{"compound": "CeTe", "space_group": "Fm-3m", "method": "r²SCAN+rVV10", "unscreened Drude plasma energy [eV]": 4.18, "energy of the lowest plasmon mode [eV]": 10.41, "plasmonic figure of merit −ε′/ε″ at 633 nm": 0.61, "solar absorptance αs (opaque) [%]": 53, "visible light transmission (VLT) through a 10 nm film [%]": 77, "avg. Im ε_inter for λ from 800 to 2500 nm": 14}
{"compound": "CoPt9Sn2", "space_group": "P4/mmm", "method": "DFT-r2SCAN", "magnetic moment per atom [μ_B/atom]": 0.0}
{"compound": "ScRuIrSn", "space_group": "F-43m", "method": "DFT-r2SCAN", "DOS at EF with SOC [per eV per atom]": 0.10}
{"compound": "SrPtS3", "space_group": "Pnma", "method": "DFT-r2SCAN", "convex hull distance ΔE_hull [meV/atom]": 47, "cohesive energy [eV per atom]": 4.48, "density ρ [g/cm3]": 6.08, "formation energy with SOC [eV per atom]": -1.212}
{"compound": "MgTiIrPt", "space_group": "I-4m2", "method": "DFT-r2SCAN", "interband ε2 at 0.5 eV": 29, "interband ε2 at 0.75 eV": 24, "interband ε2 at 1 eV": 22, "interband ε2 at 1.25 eV": 24, "interband ε2 at 1.5 eV": 30, "interband ε2 at 2 eV": 26}
{"compound": "NaCeSn2Br8", "space_group": "P2/m", "method": "r²SCAN+U shifted to the HSE06 gap", "long-wavelength limit of the optical refractive index n∞": 1.96, "high-frequency dielectric constant": 3.84, "refractive index n (λ = 589 nm)": 2.03, "optical anisotropy Δn in the long-wavelength limit": 0.023, "589 nm birefringence": 0.030, "Abbe number": 19}
{"compound": "GaVMoO6", "space_group": "P42nm", "method": "DFT-HSE06", "maximum absolute local magnetic moment on V (atomic-sphere integration) [Bohr magnetons]": 0.83, "maximum absolute local magnetic moment on Mo (atomic-sphere integration) [Bohr magnetons]": 0.53}
{"compound": "Ti4Nb4Ir", "space_group": "I4/mmm", "method": "DFT-r2SCAN", "unscreened Drude plasma energy [eV]": 3.86, "smallest principal value of unscreened ħω_p [eV]": 2.97, "energy of the lowest plasmon mode [eV]": 10.68, "plasmonic figure of merit −ε′/ε″ at 633 nm": 0.23, "solar absorptance αs (opaque) [%]": 35, "visible light transmission (VLT) through a 10 nm film [%]": 18}
{"compound": "La4C2N5", "space_group": "C2/m", "method": "DFT-r2SCAN", "unscreened Drude plasma energy [eV]": 2.49, "smallest principal value of unscreened ħω_p [eV]": 1.43, "energy of the lowest plasmon mode [eV]": 10.91, "solar absorptance αs (opaque) [%]": 71, "visible light transmission (VLT) through a 10 nm film [%]": 61, "spectral width of the indefinite-permittivity range [eV]": 0.14}
{"compound": "Ni2AlO4", "space_group": "Imma", "method": "r²SCAN+U", "heat of formation [eV per atom]": -1.9}
{"compound": "CsFe2F6", "space_group": "Pnma", "method": "r²SCAN+U shifted to the HSE06 gap", "computed optical absorption onset relative to Eg [eV]": 0.00, "threshold energy for direct absorption of 10 per micrometer [eV]": 1.45, "absorption coefficient at 589 nm from direct transitions [per μm]": 0.00, "theoretical maximum power conversion efficiency of a 0.5 μm thick solar cell from direct absorption [%]": 7.8}
{"compound": "LaNi4Cu", "space_group": "Cmmm", "method": "DFT-r2SCAN", "spectral width of the indefinite-permittivity range [eV]": 0.00, "avg. Im ε_inter for λ from 800 to 2500 nm": 44}
{"compound": "ZnAl2TeSe3", "space_group": "P1", "method": "r²SCAN+rVV10", "elastic constant C24 [GPa]": -5.3, "elastic constant C25 [GPa]": -0.2, "elastic constant C26 [GPa]": 2.5, "elastic constant C34 [GPa]": -4.7, "elastic constant C35 [GPa]": -3.9, "elastic constant C36 [GPa]": 0.1}
{"compound": "SrTmSi4N7", "space_group": "P63mc", "method": "r²SCAN shifted to the HSE06 gap", "ordinary index no at 589 nm (E ⊥ c)": 2.15, "refractive index nc at 589 nm": 2.16}
{"compound": "Y6SbTe3S2", "space_group": "C2/m", "method": "r²SCAN+rVV10", "resistivity–mean free path product along the worst axis [×10⁻¹⁶ Ω m²]": 55.8}
{"compound": "FeCoAlGe", "space_group": "F-43m", "method": "DFT-r2SCAN", "incompressibility [GPa]": 171}
{"compound": "La2Ru2CP2", "space_group": "C2/m", "method": "DFT-r2SCAN", "small-sphere absorption in water over the 400–700 nm range [μm²/μm³]": 15, "small-sphere absorption in water over the 700–1350 nm range [μm²/μm³]": 5.0}
{"compound": "La2AuAlTe5", "space_group": "Cmc21", "method": "r²SCAN + spin-orbit coupling", "r2SCAN+SOC band gap [eV]": 0.54}
{"compound": "CdMnCr4S8", "space_group": "F-43m", "method": "DFT-r2SCAN", "atomic volume [Å³ per atom]": 19}
{"compound": "Zr7Co2Au2", "space_group": "Imm2", "method": "DFT-r2SCAN", "DOS at EF with SOC [per eV per atom]": 0.81}
{"compound": "C12H12CdCl2N4", "space_group": "P-1", "method": "r²SCAN+rVV10", "electron mass 11° off the ab-plane normal [m_e]": 1.6, "conduction-band effective mass at 2° from the a axis [m_e]": 3.7, "conduction-band effective mass along the ac-plane normal [m_e]": 23}
{"compound": "RbTcF8", "space_group": "P4/nmm", "method": "DFT-r2SCAN", "density of states effective mass for electrons [m_e]": 18, "effective conduction band density of states (300 K) [cm⁻³]": 1.9e+21, "energy separation to the next conduction band [eV]": 0.00, "effective hole mass [m_e]": 31, "valence-band density-of-states effective mass [m_e]": 23, "effective valence band density of states (300 K) [cm⁻³]": 2.8e+21}
{"compound": "InTiSe2", "space_group": "R3m", "method": "DFT-r2SCAN", "resistivity–mean free path product along the worst axis [×10⁻¹⁶ Ω m²]": 76.1}
{"compound": "C4H6CuN6S2", "space_group": "P21/c", "method": "r²SCAN+rVV10", "magnetic moment per atom [μ_B/atom]": 0.0}
{"compound": "TbMoO4F", "space_group": "P21/c", "method": "DFT-r2SCAN", "elastic constant C46 [GPa]": 4.6}
{"compound": "MgHgNiF6", "space_group": "P-31c", "method": "r²SCAN+U", "density of states effective mass for electrons [m_e]": 0.56, "effective conduction band density of states (300 K) [cm⁻³]": 1.1e+19, "E(next same-spin CB) − E(lowest CB) [eV]": 1.07, "effective hole mass [m_e]": 7.9, "valence-band density-of-states effective mass [m_e]": 14, "effective valence band density of states (300 K) [cm⁻³]": 1.2e+21}
{"compound": "CaYPdPt", "space_group": "Amm2", "method": "DFT-r2SCAN", "elastic constant C11 [GPa]": 114, "elastic constant C12 [GPa]": 71.3, "elastic constant C13 [GPa]": 68.9, "elastic constant C22 [GPa]": 105, "elastic constant C23 [GPa]": 47.7, "elastic constant C33 [GPa]": 119}
{"compound": "Fr2NaGaP2", "space_group": "Ibam", "method": "r²SCAN+rVV10", "atomic volume [Å³ per atom]": 30}
{"compound": "Ti6Pd5Al", "space_group": "Immm", "method": "DFT-r2SCAN", "elastic constant C11 [GPa]": 184, "elastic constant C12 [GPa]": 128, "elastic constant C13 [GPa]": 141, "elastic constant C22 [GPa]": 214, "elastic constant C23 [GPa]": 140, "elastic constant C33 [GPa]": 173}
{"compound": "MgAs2", "space_group": "I4122", "method": "DFT-r2SCAN", "pressure coefficient of the band gap dE_g/dP [meV/GPa]": 18.1, "computed hydrostatic deformation potential of the gap (dE_g/dlnV) [eV]": -0.76, "computed hydrostatic deformation potential of the lowest direct gap (dE/d ln V) [eV]": -0.76, "K [GPa]": 42.0}
{"compound": "Pr2InGe2", "space_group": "P4/mbm", "method": "DFT-r2SCAN", "per-atom electron population of the occupied Ge(4s) states": 1.3, "band center ε_4s − EF of occupied Ge states [eV]": -8.55, "per-atom electron population of the occupied Ge(4p) states": 2.8, "band center ε_4p − EF of occupied Ge states [eV]": -2.59}
{"compound": "TaVAl2", "space_group": "I4/mmm", "method": "DFT-r2SCAN", "small-sphere absorption in water over the 400–700 nm range [μm²/μm³]": 16, "small-sphere absorption in water over the 700–1350 nm range [μm²/μm³]": 4.9}